| crystal | symmetry | method | result |
|---|---|---|---|
| tetragonal Ti4Mn | I4/m, no. 87 | r2SCAN | average QTAIM charge of Ti 0.49 e; average QTAIM charge of Mn -1.96 e |
| rhombohedral Sc3TiAl8 | R3m, no. 160 | r2SCAN | bulk elastic modulus 99 GPa |
| hexagonal HfTiCSb | P-6m2, no. 187 | r2SCAN | formation enthalpy -0.78 eV per atom |
| tetragonal Ca2VPt4Ge3 | P-4m2, no. 115 | r2SCAN | V-site μ_spin magnitude (incl. SOC) 1.63 μB |
| monoclinic RbGeSbS4 | P21/c, no. 14 | r2SCAN+rVV10 | distance between the nearest germanium and sulfur atoms 2.16 angstrom; distance between the nearest antimony and sulfur atoms 2.50 angstrom; distance between the nearest rubidium and sulfur atoms 3.27 angstrom |
| trigonal CoFeSbO6 | P-31c, no. 163 | r2SCAN+U | mean Bader atomic volume of cobalt 6.6 Å³; mean Bader atomic volume of iron 7.9 Å³; mean Bader atomic volume of antimony 8.8 Å³; mean Bader atomic volume of oxygen 11.5 Å³ |
| monoclinic K2Mg3F8 | C2/m, no. 12 | r2SCAN | electron occupation of the 3p subshell per potassium atom 6.0; band center ε_3p − E_VBM of occupied K states -9.08 eV; electron occupation of the 2p subshell per fluorine atom 5.8; band center ε_2p − E_VBM of occupied F states -1.13 eV |
| rhombohedral RbScS2 | R-3m, no. 166 | HSE06 | calculated smallest direct band-gap energy E_g,dir 3.68 eV; calculated band gap in the presence of spin-orbit coupling 2.77 eV |
| monoclinic K2CeBiS4 | P2/m, no. 10 | HSE06 | calculated smallest direct band-gap energy E_g,dir 2.84 eV |
| tetragonal NiPd2Pt | P4mm, no. 99 | r2SCAN | mean Bader atomic volume of nickel 10.0 Å³; mean Bader atomic volume of palladium 14.9 Å³; mean Bader atomic volume of platinum 16.3 Å³ |
| Ba5(PO4)3Cl | P63/m | r2SCAN | electron mass m* in the basal (ab) plane 1.5 m_e; electron m* (∥ c) 0.50 m_e |
| SrCuAs | I41md | r2SCAN | calculated band-gap energy 0.20 eV |
| Cs2ZnBr4 | Pnma | r2SCAN+rVV10 shifted to the HSE06 gap | direct absorption edge (α = 1 μm⁻¹) 5.24 eV; calculated offset of the absorption onset above the band gap 0.09 eV; direct absorption edge (α = 10 μm⁻¹) 5.88 eV; 589 nm absorption coefficient due to k-conserving transitions 0.00 per μm; maximum theoretical PV efficiency for a 0.5-micrometer-thick absorber (direct absorption only) 0.0 % |
| rhombohedral Cs5Rb3F8 | R-3m, no. 166 | r2SCAN + SOC | r2SCAN-calculated gap including spin-orbit effects 6.06 eV |
| monoclinic Rb2HoYSe4 | P2/m, no. 10 | r2SCAN+rVV10 | distance between the nearest holmium and selenium atoms 2.86 angstrom; distance between the nearest yttrium and selenium atoms 2.88 angstrom; distance between the nearest rubidium and selenium atoms 3.39 angstrom |
| rhombohedral K2AuAsI6 | R3, no. 146 | r2SCAN+rVV10 | arsenic electric field gradient (V_zz) -1.96 ×10²¹ V/m²; EFG asymmetry (As) 0.00; absolute value of eQV_zz/h at the arsenic nucleus 14.7 MHz; maximum arsenic nuclear quadrupole resonance (NQR) frequency 7.37 MHz |
| orthorhombic SrAgBi | Pnma, no. 62 | r2SCAN+rVV10 | reflectance (λ = 450 nm) 55 %; reflectance (λ = 550 nm) 50 %; reflectance (λ = 633 nm) 47 %; reflectance (λ = 650 nm) 46 % |
| monoclinic Ba6Si2I3Cl | C2/m, no. 12 | r2SCAN+rVV10 | electron occupation of the 5p subshell per barium atom 6.0; DOS-weighted average of E − E_F over occupied Ba 5p states -14.11 eV; electron occupation of the 3p subshell per silicon atom 4.4; DOS-weighted average of E − E_F over occupied Si 3p states -0.51 eV; electron occupation of the 5p subshell per iodine atom 5.7; DOS-weighted average of E − E_F over occupied I 5p states -4.74 eV |
| monoclinic Tl3Mg2UTe6 | C2/m, no. 12 | r2SCAN+rVV10 | hull distance 17 meV atom⁻¹; cohesive energy 3.37 eV per atom; mass per unit volume 7.17 g/cm^3; ΔE_f with SOC -0.702 eV per atom |
| tetragonal MgZrIn2 | P4/mmm, no. 123 | r2SCAN | magnesium electric field gradient (V_zz) 1.49 ×10²¹ V/m²; EFG asymmetry (Mg) 0.00; absolute value of eQV_zz/h at the magnesium nucleus 7.17 MHz; maximum magnesium nuclear quadrupole resonance (NQR) frequency 2.15 MHz; zirconium electric field gradient (V_zz) 0.39 ×10²¹ V/m²; EFG asymmetry (Zr) 0.00 |
| MnAlGe | Cm | r2SCAN | elastic stiffness constant C44 86.3 GPa; elastic stiffness constant C55 81.7 GPa; elastic stiffness constant C66 93.1 GPa; elastic stiffness constant C15 -15.6 GPa; elastic stiffness constant C25 -10.8 GPa; elastic stiffness constant C35 12.1 GPa |
| hexagonal ScTa6Sn6 | P6/mmm, no. 191 | r2SCAN | average QTAIM charge of Sc 1.51 e; average QTAIM charge of Ta 0.44 e; average QTAIM charge of Sn -0.69 e |
| CuInHfS3 | P21/m | r2SCAN | average QTAIM charge of Cu 0.44 e; average QTAIM charge of In 0.76 e; average QTAIM charge of Hf 2.20 e; average QTAIM charge of S -1.13 e |
| Mg8Pd2Ga | Cm | r2SCAN | C_abs/V of a small sphere in water (400–700 nm) 13 μm²/μm³; C_abs/V of a small sphere in water (700–1350 nm) 3.4 μm²/μm³ |
| orthorhombic C12H13ClN2O | Pmn21, no. 31 | r2SCAN+rVV10 | electron occupation of the 2p subshell per carbon atom 2.7; band center ε_2p − E_VBM of occupied C states -4.80 eV; electron occupation of the 1s subshell per hydrogen atom 0.7; band center ε_1s − E_VBM of occupied H states -5.40 eV; electron occupation of the 2p subshell per oxygen atom 4.6; band center ε_2p − E_VBM of occupied O states -3.29 eV |
| Na2BeH4 | Pnma | r2SCAN | electron occupation of the 1s subshell per hydrogen atom 1.2; band center ε_1s − E_VBM of occupied H states -1.58 eV |
| orthorhombic CoAl2 | Fddd, no. 70 | r2SCAN | reflectance (λ = 450 nm) 41 %; reflectance (λ = 550 nm) 42 %; reflectance (λ = 633 nm) 46 %; reflectance (λ = 650 nm) 46 % |
| tetragonal Sm2NiGa9Ge2 | P4/nmm, no. 129 | r2SCAN | average QTAIM charge of Sm 1.44 e; average QTAIM charge of Ni -0.52 e; average QTAIM charge of Ga -0.08 e; average QTAIM charge of Ge -0.81 e |
| cubic YbAc2Mg | Fm-3m, no. 225 | r2SCAN | spectral position of the reflectivity minimum 650 nm; reflectance at the dip minimum 52 % |
| monoclinic La2CrVS6 | P21/c, no. 14 | r2SCAN | magnetic moment per atom 0.50 μB/atom |
| hexagonal SrAuGe | P-6m2, no. 187 | r2SCAN | elastic shear modulus 26.4 GPa; Young's modulus E 68.7 GPa; Poisson coefficient 0.30; mass per unit volume 7.82 g/cm^3; bulk modulus under hydrostatic loading 51.1 GPa; universal anisotropy factor A_U 1.2 |
| orthorhombic LiNiCo2F8 | Cmmm, no. 65 | r2SCAN+U | magnetic moment per atom 0.42 μB/atom |